Calculations on the etch step *Al + *NH2 + HCl(g) → *Al-Cl + NH3(g) (HCl turning NH2 into NH3) on AlN(0001), with NH2 on three in four of the top Al atoms and NH3 on the rest (1.00 nm² cell) with rev-vdW-DF2//r2SCAN+rVV10 (remark: not checked against measurements; other bonds change too; the polar slab has an unscreened field) yield a ΔE$_{rxn}$ with reactants and products at infinite separation of 0.95 eV.
Calculations on the reaction [C4H9O3P]H* + Hf(MeCp)2Me(OMe) → [C4H9O3P]Hf(MeCp)2(OMe)* + CH4 (Hf(MeCp)2Me(OMe) = methoxo(methyl)bis(methylcyclopentadienyl)hafnium) at a full inhibitor layer of butylphosphonic acid (bound by BuPO3H2 + OH* → PC4H10O3* + H2O; 3.4 per nm²) on amorphous SiO$_2$ surface bearing 4.1 OH groups per nm² (1.45 nm² surface unit cell) with optB88-vdW//r2SCAN+rVV10 (remark: not checked against measurements; a spectator ligand has slipped on or left its metal; one patch of a glass that a learned potential made; the slab has a lower form) yield a ΔE$_{rxn}$ (separated reactants → adsorbed products) of -2.56 eV.
With r2SCAN+rVV10//rev-vdW-DF2, we obtain for the surface reaction WO(CH$_3$)Cl$_3$_ads → WOCl$_3$_ads + CH$_3$_ads over W(110) (remark: this method puts whole depositions too far uphill) a reaction energy with each species adsorbed separately of -1.17 eV.
Calculations on the reaction H* + H* → H2(g) (recombinative desorption) at two neighbouring top atoms (C-H and C-H) on hydrogen-covered 4H-SiC(000$\bar{1}$) (surface cell area 0.98 nm²) with RPBE//r2SCAN+rVV10 (remark: not checked against measurements) yield an E$_{rxn}$ to fully separated products of 3.93 eV.
With r2SCAN+rVV10//rev-vdW-DF2, we obtain for the reaction PH* → H* + P* on Al/Ni-terminated NiAl(110) (remark: not checked against measurements) a reaction energy with each species adsorbed separately of -0.19 eV.
Calculations on the CH$_3$OH + O → CH$_3$O + OH reaction with all species adsorbed on Ru(0001) with rev-vdW-DF2 (remark: not checked against measurements) yield a reaction energy with each species adsorbed separately of 0.04 eV.
With RPBE//rev-vdW-DF2, we obtain for the reaction Ti(NH3)Cp2* → TiCp2* + NH3* on N/Ti-terminated TiN(100) (remark: this method puts whole depositions too far uphill) a reaction energy with each species adsorbed separately of -0.31 eV.
With r2SCAN+rVV10//rev-vdW-DF2, we obtain for ligand dissociation (Al(CH$_3$CH(CH$_2$)CH$_3$)3F* → Al(CH$_3$CH(CH$_2$)CH$_3$)2F* + CH$_3$CH(CH$_2$)CH$_3$*) on the Al termination of RuAl(100) (remark: this method puts whole depositions too far uphill) a reaction energy with each species adsorbed separately of -0.29 eV.
With optB88-vdW//rev-vdW-DF2, we obtain for CH$_2$CCH* -> CHCCH* + H* on IrSi(011) with Si termination, in the b < a < c setting (remark: not checked against measurements) a reaction energy with each species adsorbed separately of 0.28 eV.
Calculations on the Mo(110) surface reaction Cp + O → cyclo[CCHCHCHCH] + OH (all species adsorbed) with r2SCAN+rVV10//rev-vdW-DF2 (remark: not checked against measurements) yield a reaction energy with each species adsorbed separately of 0.76 eV.
Calculations on the Co(CO)$_3$(NO) + O → Co(CO)$_2$(NO) + CO$_2$ reaction with all species adsorbed on Co(0001) with r2SCAN+rVV10//rev-vdW-DF2 (remark: this method puts whole depositions too far uphill; a ligand is bound by another atom than usual) yield a reaction energy with each species adsorbed separately of 1.08 eV.
With optB88-vdW//rev-vdW-DF2, we obtain for CH$_3$CHCH$_2$* dissociation to CH$_3$CCH$_2$* + H* at the (111) surface of copper (remark: not checked against measurements) a reaction energy with each species adsorbed separately of 0.90 eV.
With HSE06-D3(BJ)//r2SCAN+rVV10, we obtain for the reaction O-H* + HfCl4 → O-HfCl3* + HCl on (2×1)-reconstructed Si(100) with each dimer capped by one OH and one H (OH groups all on the same side of the row) (1.18 nm² surface unit cell) (remark: not checked against measurements) a ΔE$_{rxn}$ (separated reactants → adsorbed products) of -0.77 eV, a reaction energy between isolated reactants and isolated products of -0.62 eV and an energy of desorption of the volatile product of 0.15 eV.
With r2SCAN+rVV10, we obtain for the reaction [C5H13O2Si]* + Ru(tmm)(CO)3 → [C5H13O2Si]Ru(tmm)(CO)2* + CO (Ru(tmm)(CO)3 = tricarbonyl(trimethylenemethane)ruthenium) at a full inhibitor layer of trimethoxy(propyl)silane (bound by Si(nPr)(OMe)3 + H* → SiC5H13O2* + CH4O; 2.0 per nm²) on amorphous TiO2 with 4.1 OH per nm² (1.46 nm² cell) (remark: not checked against measurements; one patch of a glass that a learned potential made) a ΔE$_{rxn}$ (separated reactants → adsorbed products) of 0.74 eV and a reaction energy between isolated reactants and isolated products of 0.94 eV.
With PBE0-D3(BJ) on r2SCAN+rVV10 geometries, we obtain for the reaction Si-F + HBr → Si-Br + HF of one molecule with one Si-F bond in fluorosilicate glass (SiOF) with 7% F (modelled as Si36F8O68) (at one 1.59 Å bond picked for a low transition state, with the attacked Si bonded to 1 F and 3 O, and the leaving F to 1 Si) (remark: the same calculation in r2SCAN+rVV10 missed its lab check on reaction energies; the glass is a bond-switching model) a reaction energy (relative to the gas-phase molecule and pristine glass, by-product in the gas phase, negative if exothermic) of 0.42 eV.
With rev-vdW-DF2, we obtain for CHNH(ads) → CH(ads) + NH(ads) on mixed-terminated (Al/Co) CoAl(110) (remark: not checked against measurements) a reaction energy with each species adsorbed separately of -0.26 eV.
With r2SCAN+rVV10//rev-vdW-DF2, we obtain for the reaction NH3* → NH2* + H* on Rh(111) precovered with 1.9 (Cp) per nm² (1.57 nm² cell) (remark: not checked against measurements; the slab's lower magnetic state isn't used) a reaction energy with each species adsorbed separately of -0.01 eV.
Calculations on the formation of Al(N(CH$_3$)$_2$)F* and F* from Al(N(CH$_3$)$_2$)F$_2$* on the Al$_3$Ti(110) surface terminated by aluminum with optB88-vdW//rev-vdW-DF2 (remark: this method puts whole depositions too far uphill) yield a reaction energy with each species adsorbed separately of 0.54 eV.
Calculations on MoO$_2$I* → MoO$_2$* + I* on the Si-terminated (10$\bar{1}$1) surface of hexagonal MoSi$_2$ with r2SCAN+rVV10//rev-vdW-DF2 (remark: this method puts whole depositions too far uphill; the surface itself rearranges) yield a reaction energy with each species adsorbed separately of -0.12 eV.
With r2SCAN+rVV10//rev-vdW-DF2, we obtain for the reaction Ir(CO)* → Ir* + CO* on Al/Ir-terminated IrAl(110) (remark: this method puts whole depositions too far uphill) a reaction energy with each species adsorbed separately of 0.14 eV.
With rev-vdW-DF2//r2SCAN+rVV10, we obtain for the ligand transfer F* + BCl3 → Cl* + BFCl2, which hands Cl to a top Al atom (originally bonded to 3 O and 3 F) on fluorinated α-Al2O3(0001), with 15.3 F per nm² (1.37 nm² cell) (remark: not checked against measurements; a surface atom is also pulled from its site; the product has a lower form) a ΔE (separated reactants → separated products) of 1.95 eV and an E$_{des}$(product) of 0.35 eV.
Calculations on the reaction Ru(chd)(CO)3 → Ru(chd)(CO)2* + CO (Ru(chd)(CO)3 = tricarbonyl(1,3-cyclohexadiene)ruthenium) on amorphous HfO$_2$ surface bearing 6.7 OH groups per nm² (1.19 nm² surface unit cell) with HSE06-D3(BJ)//r2SCAN+rVV10 (remark: not checked against measurements; one patch of a glass that a learned potential made) yield a ΔE$_{rxn}$ (separated reactants → adsorbed products) of 0.07 eV, a reaction energy between isolated reactants and isolated products of 0.12 eV and an energy of desorption of the volatile product of 0.06 eV.
Calculations on CNH* ⟶ CN* + H* at the Ni-terminated (100) facet of δ-phase Ni$_2$Si (lattice constants b < a < c) with r2SCAN+rVV10//rev-vdW-DF2 (remark: not checked against measurements) yield a reaction energy with each species adsorbed separately of -0.14 eV.
With r2SCAN+rVV10, we obtain for the etch step *ReF3 + *F → ReF4(g) (the Re is an adatom, and takes F from the terrace) on (0001) surface of rhenium carrying 3.8 F per nm² on the terrace (surface unit cell of 1.05 nm²) (remark: not checked against measurements) a ΔE$_r$ to the lowest-energy adsorbed product found of 0.20 eV.